Computed values

Crystal & Space group & Case & Theory & ε$_⊥$ (normal to the (110) plane) [%] \\
\hline
HgPbSe$_2$ (mercury lead selenide) & P-4m2, tetragonal & +2% biaxial strain parallel to (110) & DFT-HSE06 & -3.464 \\
NbAs (niobium arsenide) & I4$_1$md, tetragonal & +1% biaxial strain parallel to (110) & DFT-r2SCAN & -0.401 \\
chalcopyrite ZnGeP$_2$ & - & +0.5% biaxial strain parallel to (110) & DFT-r2SCAN & -0.253 \\
CdMg4S4Se & I-4m2 & -1.5% biaxial strain in the (110) plane & DFT-r2SCAN & 2.021 \\
intermetallic Ta$_3$Nb$_4$ & I4/mmm, tetragonal & +0.75% biaxial strain parallel to (110) & DFT-r2SCAN & -1.055 \\
intermetallic ZrNi$_6$Al & P4/mmm, tetragonal & +1.5% biaxial strain parallel to (110) & DFT-r2SCAN & -1.147 \\
tetragonal PbTiO$_3$ & - & -1% biaxial strain parallel to (110) & DFT-r2SCAN & 0.482 \\
chalcopyrite CuAlS$_2$ & - & +3% biaxial strain parallel to (110) & DFT-HSE06 & -2.087 \\